First-principles data

Crystal	Symmetry	Case	Functional	Volume [Å³/atom]
NaLiZrSe3	No. 12	-	r2SCAN	22.5
MgHf2Ti	No. 123	-	LAK	21.8
Pb3Bi2Se6	No. 166	-	r2SCAN+rVV10	28.9
TaS	No. 166	-	PET-MAD-S 1.6 (machine-learned potential)	15.7
LuAlCl6	No. 5	-	r2SCAN+D3(BJ)	25.3
LaTi2Si2N	No. 139	-	HSE06	17.4
K2CaPbO4	No. 10	-	r2SCAN	15.7
SrSc2HfO6	No. 164	-	r2SCAN	13.6
TiRhAu	No. 15	-	HSE06	15.4
TiCu2Ga	P63/mmc	-	rev-vdW-DF2	13.9
Ag2InGaSeTe3	P1	-	MACE-MPA-0 (machine-learned potential)	31.8
K2ScBiTe4	No. 10	-	PET-MAD-S 1.6 (machine-learned potential)	35.0
SnGeO4	I-4m2	-1.6% biaxial strain in the (001) plane	SG4	12.0
WAg2Cu	Pmmm	-	HSE06	15.7
AuNiSb2	No. 164	-	vdW-DF-C09	20.5
BeZnS2	P-4m2	-	PBEsol	16.5